compound  symmetry  functional  remark  harmonic mean of the directional hole effective masses [m₀]
ordered Ba₀.₅Sr₀.₅HfO₃  Cmmm, orthorhombic  PBE  doubtful  1.462